Simulation summary

α-cristobalite SiO2(101) with 4.9 single silanols per nm², reaction O-WF3(OH)2* + H2O → O-WF2(OH)3* + HF (co-reactant's ligand exchange; following O-H* + WF6 → O-WF5* + HF and then O-WF5* + H2O → O-WF4(OH)* + HF and then O-WF4(OH)* + H2O → O-WF3(OH)2* + HF; the grafted W is bonded to one O of the surface), 1.63 nm² cell / r²SCAN+rVV10 (remark: not checked against measurements) / energy of adsorption of the unreacted species (exothermic taken as negative): -0.84 eV / reaction energy from separated reactants to separated products: 0.39 eV / E_rxn at the preferred site among those considered (non-interacting reactants to non-interacting products): 0.31 eV / energy change on going from infinitely separated reactants to surface-bound products, before any desorb: -0.22 eV / energy required to desorb the gaseous product: 0.61 eV